CH₆N₈O₅ (space group P2₁/m)
functional: r2SCAN+rVV10
nearest neighbours (H–O): 0.97 Å
nearest neighbours (H–N): 1.01 Å
nearest neighbours (N–N): 1.12 Å
nearest neighbours (O–N): 1.22 Å
nearest neighbours (C–N): 1.31 Å

AgCdF₆ (space group P-1)
functional: r2SCAN
nearest neighbours (Ag–F): 1.93 Å
nearest neighbours (Cd–F): 2.14 Å

Y₂CoCu (space group Amm2)
functional: r2SCAN
nearest neighbours (Co–Cu): 2.59 Å
nearest neighbours (Y–Cu): 2.83 Å
nearest neighbours (Y–Co): 2.85 Å

Zr₄IrAl (space group I422)
functional: r2SCAN
nearest neighbours (Ir–Al): 2.68 Å
nearest neighbours (Zr–Ir): 2.87 Å

Zr2(AsO4)2(SO4) (space group Cc)
functional: r2SCAN
nearest neighbours (S–O): 1.47 Å
nearest neighbours (As–O): 1.67 Å
nearest neighbours (Zr–O): 2.01 Å

RaPa₂S₆ (space group P-31m)
functional: r2SCAN+rVV10
nearest neighbours (Pa–S): 2.64 Å
nearest neighbours (Ra–S): 3.24 Å

Ba₅Ti₂As₆ (space group Pbam)
functional: r2SCAN+rVV10
nearest neighbours (Ti–As): 2.41 Å
nearest neighbours (Ba–As): 3.21 Å

C11H13N3O3 (space group P-1)
functional: r2SCAN+rVV10
nearest neighbours (H–O): 0.98 Å
nearest neighbours (C–H): 1.08 Å
nearest neighbours (C–O): 1.23 Å
nearest neighbours (N–N): 1.29 Å
nearest neighbours (C–N): 1.35 Å
nearest neighbours (C–C): 1.39 Å

C₁₅H₁₂N₄OS (space group P-1)
functional: r2SCAN+rVV10
nearest neighbours (H–N): 1.02 Å
nearest neighbours (C–H): 1.08 Å
nearest neighbours (C–N): 1.27 Å
nearest neighbours (C–O): 1.37 Å
nearest neighbours (C–C): 1.38 Å
nearest neighbours (C–S): 1.74 Å

Sr₂CaSb₂ (space group P-3m1)
functional: r2SCAN+rVV10
nearest neighbours (Sr–Sb): 3.24 Å
nearest neighbours (Ca–Sb): 3.47 Å

CuAg₂Ga₈ (space group Immm)
functional: r2SCAN
nearest neighbours (Cu–Ga): 2.48 Å
nearest neighbours (Ga–Ga): 2.63 Å
nearest neighbours (Ag–Ga): 2.71 Å

YZnAl (space group Ima2)
functional: r2SCAN
nearest neighbours (Zn–Zn): 2.56 Å
nearest neighbours (Zn–Al): 2.59 Å
nearest neighbours (Y–Zn): 3.07 Å